Simulation summary

MnVS3 (P-1, triclinic), wavelength: 633, thickness: 10 by r²SCAN => optical reflectivity at a wavelength of 633 nm 33 %, −ε1/ε2 at 633 nm 0.00, CIE L* 64, redness (a*) 0.00, b* value -2, chroma C* 2
Sc2CoCuSn2 (Pmc21), wavelength: 633, thickness: 10 by r2SCAN+rVV10 => optical reflectivity at a wavelength of 633 nm 50 %, −ε1/ε2 at 633 nm 0.00, CIE L* 75, redness (a*) 0.00, b* value 4, chroma C* 4
Hg2GeSiAs4 (I-4, tetragonal), wavelength: 633, thickness: 10 by PBEsol => optical reflectivity at a wavelength of 633 nm 42 %, −ε1/ε2 at 633 nm 0.00, CIE L* 72, redness (a*) -1, b* value -4, chroma C* 4